Computed values

formula & symmetry & system & functional & remark & result \\
\hline
TiSi2O6 (amorphous) & - & one Xe atom & rev-vdW-DF2 on r²SCAN+rVV10 geometries & not checked against measurements; a learned potential made the glass; in some cells counted from a lower form of the glass & barrier to diffusion (highest point of the easiest path through the glass, relative to the lowest site, median over 5 cells) 2.85 eV \\
Cu at the Ir(111)/Ti(0001) coincidence interface & - & Γ = 1/1.02 atoms/nm², 16:13 interface supercell, twisted by 13.9°, Ti lattice strained 2.7% and 2.7% & r2SCAN & this method missed its lab check; an idealized interface, with no sites tried inside the Ti; the interface's composition is only metastable; a lower structure may exist; the conductor would break within itself first & Rice-Wang change in the work of separation per solute atom (negative if embrittling) (solute on the Ir fracture surface) -0.10 eV; change in the work of separation per area (solute on the Ir fracture surface) -0.02 J/m² \\
Al2O3 on As-terminated GaAs(001) & - & As atom (bonded to 2 Ga at 2.48 to 2.54 Å and 1 As at 2.48 Å; 0.0 Å from the defect's centre; 1.2 Å into the GaAs from the interface) at an As dangling bond (backed by two Ga and one As) (charge -1; 1.2 Å into the GaAs from the interface) in a stack & HSE06 ΔSCF & atoms' shifts narrowly missed their lab check; one small model of the interface & core-level As 3d binding-energy shift (relative to the mean line inside the GaAs without the defect) -0.05 eV \\
monoclinic gallium oxide & - & nearest-neighbor V(Ga)–Hf(Ga) pair, charge -2, on the Ga site with 4 O at 1.84 to 1.87 Å, atom: Hf with 6 O at 2.04 to 2.08 Å, part of the defect & HSE06 ΔSCF on r²SCAN geometries & such values missed their lab check, which had only other elements; the frozen core may make Hf's shifts 10 to 20% too large & core-level Hf 4f binding-energy shift (relative to Hf on Ga's site at charge +1) -1.76 eV \\
amorphous 1:3:6 indium-gallium-zinc oxide & - & Zn atom (neighbours O at 1.85, 1.93, 1.95 and 2.00 Å; nearest metal Zn at 2.82 Å; 5.89 Å from the defect) at an O vacancy holding one H (charge 0; as H on metal; the missing O was bonded to 1 Ga and 3 Zn; nearest metals Zn at 1.5 Å, Ga at 2.0 Å, Zn at 2.5 Å, Ga at 3.1 Å and Zn at 3.1 Å) & LAK on r²SCAN geometries & not checked against measurements; a learned potential made the glass; the isotropic part lacks core polarization; this form is never the stable one in HSE06 & isotropic ⁶⁷Zn hyperfine coupling 10.0 MHz; principal ⁶⁷Zn hyperfine value (smallest in size) 9.0 MHz; principal ⁶⁷Zn hyperfine value (middle in size) 9.3 MHz; principal ⁶⁷Zn hyperfine value (largest in size) 11.7 MHz \\
the gas-phase ion-pair formation e⁻ + ScH(tBu)2 → Sc(tBu)2⁺ (rearranged) + H⁻ + e⁻ & - & - & PBE0-D3(BJ)//ωB97X-D3(BJ) & not checked against measurements & thermochemical threshold energy at 0 K 7.29 eV \\
Al2SiO5 (amorphous) & - & reaction Al-O + HBr → Al-Br + H-O of one molecule with one Al-O bond, local geometry of one site picked for low-energy transition and final states: 1.92 Å bond from the attacked Al (5 O ligands) to the leaving O (bound to 3 Al, angles to the bond 124° and 127°) & r²SCAN on r²SCAN+rVV10 geometries & not checked against measurements; a learned potential made the glass; the search is unsure in glasses with a metal & energy of the molecule beside the bond before it reacts (relative to the free gas and the empty glass) -0.24 eV \\
theta-alumina & - & nearest-neighbor Mg(Al)–Ga(Al) pair, charge 0, spin 1/2, on the Al site with 4 O at a mean 1.77 Å and the Al site with 6 O at a mean 1.93 Å, about C1 symmetry, nucleus: O with 2 Al at 1.82 to 1.97 Å and 1 Mg at 2.13 Å, with the most spin & r²SCAN on HSE06 geometries & HSE06, which gave the structure, may spread the hole too far & quadrupole coupling eQVzz/h of ¹⁷O -9.30 MHz; net spin on the atom (in its Voronoi cell) 0.583 electrons \\
fcc Cu Σ3(112)[1-10] symmetrical tilt grain boundary with Au solute & - & A = 0.63 nm² per solute & PBEsol & the same calculation in r2SCAN missed its lab check & segregation energy from a substitutional site in bulk Cu (negative if bound) (most stable site) -0.23 eV \\
CH3O(ads) on Rh(111) with an initial EtCp coverage of 1.9 per nm² & - & supercell area of 1.57 nm² & optB88-vdW//rev-vdW-DF2 & the same calculation in rev-vdW-DF2 missed its lab check on clean surfaces; the clean surface's cell may differ in width & change in adsorption energy from the clean surface (positive if weaker) 0.12 eV \\
amorphous Ga-Zn oxide (Ga:Zn = 5:1) & - & O atom (bonded to 2 Ga and 1 Zn; 3.88 Å from the defect) at an O vacancy with one H 2.4 Å away (charge -1; as H on metal; the missing O was bonded to 3 Ga; the metals nearest to the vacant site are Ga at 1.5 Å, Ga at 1.7 Å, Ga at 2.1 Å, Ga at 3.1 Å and Zn at 3.4 Å) & r2SCAN & not checked against measurements; a learned potential made the glass; metals trap two of the electrons; without the cell's charged background, about 0.2 eV higher per unit of positive charge; with the core hole its sign may differ & initial-state O 1s binding-energy shift (relative to its element's mean in the defect-free film) -0.11 eV; initial-state O 1s binding-energy shift (relative to the same atom without the defect) -0.07 eV \\
alpha-quartz silica & P3221 & nearest-neighbor K(i)–C(O) pair, charge 0, spin 1/2, about C1 symmetry, nucleus: Si with 3 O at 1.61 to 1.65 Å and 1 C at 1.84 Å, part of the defect, 1.84 Å from the atom with the most spin & DD-PBE0 on HSE06 geometries & the isotropic part lacks core polarization & isotropic ²⁹Si hyperfine coupling a 48.3 MHz; axial ²⁹Si hyperfine coupling b (A∥ = a + 2b) -1.72 MHz \\
2×2 adatom structure of clean Si(111) & - & reaction SiH2Br2(g) → SiH2Br* + Br* (dissociative adsorption; SiH2Br goes to the Si rest atom and Br to the Si adatom) at an adatom and the nearest rest atom (bare Si and bare Si), 1.54 nm² supercell & transition-state theory on RPBE//r²SCAN+rVV10 & r2SCAN+rVV10 missed its lab check on barriers; a lower path may exist & log10 of the rate of crossing the barrier in s⁻¹ (from the gas at 1 Torr, per free site, 400 °C) -3.1; log10 of the rate of crossing the barrier in s⁻¹ (from the gas at 1 Torr, per free site, 600 °C) -2.0; log10 of the rate of crossing the barrier in s⁻¹ (from the gas at 1 Torr, per free site, 800 °C) -1.3; log10 of the rate of crossing the barrier in s⁻¹ (from the gas at 1 Torr, per free site, 1000 °C) -0.8 \\
reaction Hf(MeCp)(NH2)* + H* → Hf(NH2)* + MeCpH* on Hf/N-terminated HfN(100) & - & MeCpH: 1-methylcyclopentadiene & harmonic transition-state theory on optB88-vdW//rev-vdW-DF2 & the same calculation in rev-vdW-DF2 missed its lab check on barriers; only an estimate, as no saddle converged & log10 of the forward rate constant in s⁻¹ (200 °C, per site at unit coverages) -22.4; log10 of the forward rate constant in s⁻¹ (300 °C, per site at unit coverages) -16.1; log10 of the forward rate constant in s⁻¹ (400 °C, per site at unit coverages) -11.7; log10 of the backward rate constant in s⁻¹ (300 °C, per site at unit coverages) 2.0 \\
an extra Co atom in amorphous Zn2SiO4 & - & charge +2, mean over cells & HSE06 on r²SCAN geometries & not checked against measurements; a learned potential made the glass & barrier to migrate 10 Å from its lowest site 1.99 eV \\
aluminum arsenide (AlAs) & - & Cr(Al) center, charge state -1, 4 unpaired electrons, free-carrier scattering neglected, defect concentration 1 × 10²⁰ cm⁻³ & r²SCAN + T-matrix and Boltzmann transport & this method missed its lab check on dopants that give free carriers; leaves out scattering by the defect's spin or reorientation & lattice thermal conductivity at 300 K (with only the defect's mass change) 79.7 W/(m K) \\
CH3OH/Ru(0001) precovered with dmpd at a density of 1.3 nm⁻² & - & 1.59 nm² cell, dmpd: 2,4-dimethylpentadienyl & r²SCAN+rVV10//rev-vdW-DF2 & the same calculation in rev-vdW-DF2 missed its lab check on clean surfaces & adsorption energy (negative if bound) -0.80 eV \\
gaseous In(NHMe)3 & - & name: tris(methylamido)indium & binary-encounter-Bethe (BEB) theory on G0W0 levels//ωB97X-D3(BJ) & not checked against measurements & total electron-impact ionization cross section at 10 eV 0.716 Å²; total electron-impact ionization cross section at 12 eV 1.84 Å²; total electron-impact ionization cross section at 15 eV 3.97 Å²; total electron-impact ionization cross section at 20 eV 8.62 Å²; total electron-impact ionization cross section at 30 eV 15.3 Å²; total electron-impact ionization cross section at 50 eV 21.0 Å² \\
reaction NiCp(NO)* → Ni(Cp)* + NO* on Ni-terminated δ-Ni2Si(100) (axes b < a < c) precovered with 4.8 I per nm² & - & supercell area of 1.05 nm² & optB88-vdW//rev-vdW-DF2 & the same calculation in rev-vdW-DF2 missed its lab check on clean surfaces' barriers; no saddle was found on the path; it binds differently on the clean surface & energy of the proposed path's top less that on the clean surface, both relative to the gas 1.03 eV \\
indium phosphide (InP) & - & nearest-neighbor H(i)–B(In) pair, charge +1, atom: P with 1 H at 1.42 Å and 3 In at 2.56 Å, 1.4 Å from the defect & HSE06 ΔSCF on r²SCAN geometries & such values missed their lab check, which had only other elements; one k-point can split like atoms by about 0.3 eV & core-level P 2p binding-energy shift (relative to the perfect crystal) 0.67 eV \\
amorphous Si36F8O68 representing fluorosilicate glass (SiOF) with 7 at.% F & - & reaction Si-O + H2S → Si-SH + H-O of one molecule with one Si-O bond, one site chosen for a low-lying TS, d(Si–O) = 1.63 Å, ∠Si–O–Si = 132°, 4 O on the attacked Si, 2 Si on the leaving O & PBE0-D3(BJ) on r²SCAN+rVV10 geometries & the same calculation in r2SCAN+rVV10 missed its lab check on reaction energies; the glass is a bond-switching model & reaction energy (from the free gas and the empty glass, negative if favourable) 1.08 eV \\
GeSe (amorphous) & - & reaction Ge-Ge + CH3OH → Ge-OCH3 + H-Ge of one molecule with one Ge-Ge bond, averaged over 3 representative bonds & r²SCAN on r²SCAN+rVV10 geometries & barely checked against measurements; a learned potential made the glass; probably about 0.2 eV too low, to judge by coupled cluster on molecules; many such bonds gave no path; at some sites the attacked bond doesn't fully break & activation barrier (from the molecule's lowest state beside the bond) 2.02 eV \\
aluminum nitride (AlN) & - & Pt(Al) center, charge -2, spin 1/2, about C1 symmetry, nucleus: N with 3 Al at 1.80 to 1.85 Å and 1 Pt at 2.18 Å, 2.18 Å from the atom with the most spin & HSE06 & - & net p spin on the atom (in its PAW sphere) 0.060 electrons \\
cadmium telluride (CdTe) & - & nearest-neighbor V(Cd)–In(Cd) pair, defect charge of -1 & r2SCAN & - & Bader charge of Te (one atom 1.4 Å from the defect's centre) -0.50 e; Bader charge of Te (mean over 2 atoms 3.4 Å from the defect's centre) -0.52 e; Bader charge of Te (mean over 2 atoms 3.7 Å from the defect's centre) -0.61 e; Bader charge of Cd (mean over 2 atoms 3.9 Å from the defect's centre) 0.59 e; Bader charge of Cd (mean over 2 atoms 4.0 Å from the defect's centre) 0.58 e; Bader charge of Te (one atom 4.6 Å from the defect's centre) -0.53 e \\
In-Zn-O in the amorphous phase (In:Zn at. ratio 1:5) & - & Zn atom (bonded to 4 O; 2.75 Å from the defect) at an O vacancy (charge +2; the missing O was bonded to 1 In and 3 Zn; nearest metals Zn at 2.4 Å, Zn at 2.5 Å, Zn at 2.7 Å, Zn at 3.1 Å and In at 3.1 Å) & HSE06 on r²SCAN geometries & such values missed their lab check; a learned potential made the glass; includes a lasting rearrangement of the glass; the sign means little, as η is near 1 & quadrupole coupling C_Q of ⁶⁷Zn -33.3 MHz \\
β-Si3N4 & P63/m & Ge on Si's site next to Hf on Si's site, charge -1, spin 1/2, about C1 symmetry, nucleus: N with 3 Si at 1.72 to 1.76 Å, 3.18 Å from the atom with the most spin & r²SCAN on HSE06 geometries & this charge is never the stable one & quadrupole coupling eQVzz/h of ¹⁴N -2.01 MHz; net spin on the atom (in its Voronoi cell) 0.066 electrons \\
HfSSe-over-HfSe2 heterostructure (S-Hf-Se upward) with a top-layer displacement of 5/12 along the long cell diagonal relative to AbC CaB stacking & - & AbC AbC at 1/3, sites lettered bottom first, anions capitalized, common strained lattice & r²SCAN+rVV10 & not checked against measurements & energy relative to AbC AbC stacking 11.37 meV per unit cell; interlayer spacing between the facing atomic planes 3.149 Å; electrostatic potential step (vacuum above minus below) -49.4 mV \\
the gas-phase protolysis ScBr3 + (CH3)3CNH2 → Sc((CH3)3CNH)Br2 + HBr & - & - & collision-limit rate theory on ωB97M-V//ωB97X-D3(BJ) & this method missed its lab check on rates; no saddle was found, and the real rate may be far lower; the pair may be trapped as a complex & log10 of an upper bound on the reaction probability per collision (100 °C, high-pressure limit) -12.3; log10 of an upper bound on the reaction probability per collision (200 °C, high-pressure limit) -10.0; log10 of an upper bound on the reaction probability per collision (300 °C, high-pressure limit) -8.5; log10 of an upper bound on the reaction probability per collision (400 °C, high-pressure limit) -7.4 \\
tungstenite (tungsten disulfide) & P63/mmc & nearest-neighbor Nb(W)–N(S) pair, 2H polytype, at the measured lattice, charge 0, Cs symmetry, local vibrational mode: the 2nd highest of 5 & PBEsol & - & harmonic wavenumber 583 cm-1 \\
amorphous Al2O3 between W(110) electrodes with 6.2 more O per nm² & - & N on O's site (1.2 Å outside the electrode's outer plane; nearest its centre are N at 0.0 Å, Al at 1.8 Å and W at 2.0 Å) in a stack & PBEsol on r²SCAN geometries & atoms' shifts narrowly missed their lab check; one small model of the interface; the stack has a lower, rebuilt form & initial-state Al 2p binding-energy shift caused by the defect (one atom 2.9 Å from the defect's centre) -0.08 eV; initial-state O 1s binding-energy shift caused by the defect (mean over 2 atoms 3.0 Å from the defect's centre) -0.15 eV; initial-state W 4f binding-energy shift caused by the defect (one atom 3.3 Å from the defect's centre) 0.02 eV; initial-state O 1s binding-energy shift caused by the defect (one atom 3.4 Å from the defect's centre) -0.08 eV; initial-state W 4f binding-energy shift caused by the defect (mean over 2 atoms 3.5 Å from the defect's centre) 0.00 eV; initial-state W 4f binding-energy shift caused by the defect (one atom 3.7 Å from the defect's centre) -0.02 eV \\
bare Ge(100) in the p(2×2) buckled-dimer reconstruction & - & Cl atom (bonded to Ge of the surface) of reacted SiH3Cl (split into SiH3 (on Ge) and Cl (on Ge)), 0.78 nm⁻² coverage & r²SCAN ΔSCF on r²SCAN+rVV10 geometries & its lab check passed, but had no case like this; other products may be lower & core-level Cl 2p3/2 binding energy (from the vacuum level of the adsorbate-free surface, calibrated to one measured line) 203.09 eV \\
amorphous HfO2 with a surface fluorine density of 6.7 nm⁻² & - & Cl atom (bonded to Mo; one of 2 alike) of intact adsorbed MoO2Cl2, 0.84 nm⁻² coverage & r²SCAN ΔSCF on r²SCAN+rVV10 geometries & its lab check passed, but had no case like this; one small patch, and a learned potential made the glass; the surface is metastable, as it has a lower form; at best metastable, as a reacted form is lower; less sure, as electrons probably drifted into a level that the hole pulls down & core-level Cl 2p3/2 binding energy (from the vacuum level of the adsorbate-free surface, calibrated to one measured line) 205.99 eV \\